First-principles data

r²SCAN+D3(BJ) predicts that a neutral S vacancy in Pt2SSe3 (space group P3m1) (24-atom cell, from the pure elements) has an E_form of 2.15 eV.
PBEsol predicts that AlGaPSb (space group P3m1, No. 156) has a calculated energy gap between occupied and unoccupied states of 0.000 eV.
PBEsol predicts that Sr3LaAg2Zn2 (space group Cm) has an average distance d_avg from Sr to the 7 nearest atoms of 3.298 angstrom and an average distance d_avg from La to the 7 nearest atoms of 3.252 angstrom.
PBEsol predicts that a (110) slab of AuRuTi₂ (space group P4/mmm, No. 123) (slab thickness = 6.4 Å) has a surface energy γ of 1.89 J/m2.
HSE06 gives a neutral missing Al atom (v_Al) in AlHfSr₂O₆ (space group Fm3̄m, No. 225) (40 atoms per supercell) (remark: doubtful: a missing or small moment may come from starting with too little spin, or none) an electronic density of states near the Fermi level (within about 0.4 eV) of 0.446 states/eV per atom.
HISS gives a (100) thin film of Zr₂Ge (about 10 Å thick, with titanium in place of the outermost zirconium) a calculated bandgap energy of 0.00 eV.
HSE06 gives Ga substituting for Ge in Ag2GeS3 (space group Cmc21) (1 in 6) (remark: doubtful: a missing or small moment may come from starting with too little spin, or none) a substitution energy of 0.02 eV.
r²SCAN predicts that GaCu₂Y₃Mg₃ (space group P6̄2m, No. 189) has a unit cell dimension a of 7.450 angstrom and a lattice parameter c of 4.095 angstrom.